crystal & symmetry & case & theory & remark & result \\
\hline
HfZr$_{2}$Al & #123 & - & hybrid DFT (HSE06) & - & mean density of states in a window of roughly ±0.2 eV centred on E$_{F}$ 0.684 states/eV per atom; shear modulus (VRH average) 64.76 GPa; Hill-averaged Young's modulus 161.1 GPa; second-order elastic constant C$_{11}$ 164.6 GPa; second-order elastic constant C$_{12}$ 72.46 GPa; second-order elastic constant C$_{13}$ 76.56 GPa \\
Ti$_{3}$Mo & #74 & - & r2SCAN+D3(BJ)-ATM+SOC & - & mean density of states in a window of roughly ±0.4 eV centred on E$_{F}$ 1.259 states/eV per atom \\
MnHfO$_{3}$ & #148 & - & DFT-PBEsol & - & shear modulus (VRH average) 45.97 GPa; Hill-averaged Young's modulus 125.7 GPa; largest on-site spin moment 4.196 μ_B; Poisson's ratio from the Hill-averaged bulk and shear moduli 0.367; speed of sound (longitudinal, polycrystalline) 5.274 km/s \\
Hf$_{2}$TiSe$_{6}$ & #148 & - & r2SCAN+D3(BJ) & - & atomic volume 24.1 A^3/atom \\
In3BN2P2 & P3m1 & - & MACE-MPA-0 (machine-learned potential) & without LO-TO splitting & highest-frequency Γ mode without LO–TO splitting 715 cm-1 \\
LiBiOSe & #129 & -2.25% equibiaxial strain in (001) & M06 & - & calculated band gap 3.19 eV \\
Ca$_{3}$CdF$_{8}$ & #221 & - & vdW-DF-cx & - & mixing enthalpy with respect to Fm$\bar{3}$m CaF$_{2}$ and Fm$\bar{3}$m CdF$_{2}$ -3.106 meV/atom \\
In$_{4}$NP$_{2}$As & #115 & - & DFT-PBEsol & - & atomic volume 23.1 A^3/atom \\
GeBi$_{2}$SeTe$_{3}$ & #160 & (11$\bar{2}$0) biaxial strain, ε$_{∥}$ = +3.6%, ε$_{⊥}$ = 0 & HISS & - & calculated direct band gap 0.364 eV \\
Hf$_{3}$Al$_{2}$B$_{4}$ & #155 & uniaxial [1$\bar{1}$00] strain of +0.8% & hybrid DFT (HSE06) & - & calculated band gap 0.00 eV \\
MnAu$_{5}$ & #65 & - & DFT-PBEsol & - & speed of sound (longitudinal, polycrystalline) 3.422 km/s; aggregate shear-wave velocity V$_{S}$ 1.321 km/s; Debye temperature Θ$_{D}$ from the average sound velocity 174.8 K \\
In7PAs6 & R3m & - & DFT (r2SCAN) & - & atomic volume 28.1 A^3/atom \\